Compound; Symmetry; Case; Theory; Remark; Result
alpha-Al2O3; R-3c; Pt_Al center, most stable configuration of each charge state; DFT (r2SCAN); not checked against measurements; "relaxation volume of the defect with charge -1, electron chemical potential at the VBM 12.7 Å^3; ΔV_rel (q = -1, E_F = E_C) 4.7 Å^3"
hexagonal NTa; P-62m; P_i center, another low-energy configuration, substitutional P on the N sublattice with the ejected N left off-lattice, P with 5 Ta and 3 N neighbors and 0.19 Å from the closest N site of the perfect crystal; DFT (r2SCAN); rough, from a coarse k-mesh; V_rel 17.7 Å^3
Si; -; Al_Si–V_Si pair, most stable configuration of each charge state; hybrid DFT (HSE06); energies and stresses disagree on it; "relaxation volume of the defect with charge +1, electron chemical potential at the VBM -7.8 Å^3; ΔV_rel (q = +1, E_F = E_C) -10.6 Å^3"
GaN; -; Fe_Ga–Zn_Ga pair, most stable configuration of each charge state; DFT (r2SCAN); not checked against measurements; "V_rel (q = 0) 1.1 Å^3; rate of change of formation energy with (001) in-plane biaxial tensile strain at charge 0 9 meV/%; dE_f/dε for uniaxial stress ∥ [100] (ε > 0 in tension, q = 0, min. over orientations) -18 meV/%; strain sensitivity of the defect formation energy under [100] uniaxial tensile stress, signed maximum over orientations (q = 0) 40 meV/%"
GaP; -; Re_Ga center, most stable configuration of each charge state; DFT (r2SCAN); not checked against measurements; "relaxation volume of the defect with charge -1, electron chemical potential at the VBM -1.8 Å^3; ΔV_rel (q = -1, E_F = E_C) 1.3 Å^3; strain derivative of the defect formation energy, dE_f/dε, for biaxial tension in the (001) plane, q = -1, E_F at the VBM 11 meV/%; strain derivative of the defect formation energy for uniaxial stress along [110] (tensile strain positive), charge state -1, E_F at the VBM, minimum over defect orientations -7 meV/%; maximum strain derivative of the defect formation energy over orientations, uniaxial tension along [110], charge state -1, Fermi level at the VBM 18 meV/%"
rutile O2Sn; P4_2/mnm; F_O–Zn_Sn pair, most stable configuration of each charge state; DD-r2SCAN; not checked against measurements; V_rel (q = 0) 2.1 Å^3
IrAl; Pm-3m; I migration by the interstitial mechanism, at the highest saddle for diffusion in three dimensions, I next to 3 Al and 5 Ir, host Al displaced off the lattice sites; DFT (r2SCAN); "the real crystal is probably full of vacancies, unlike this ideal one; rough, from a coarse k-mesh"; V_rel 43.8 Å^3
MgO; -; Ti_Mg–V_O pair, most stable configuration of each charge state; DD-r2SCAN; not checked against measurements; "relaxation volume of the defect with charge +1, electron chemical potential at the VBM 3.5 Å^3; ΔV_rel (q = +1, E_F = E_C) 13.9 Å^3"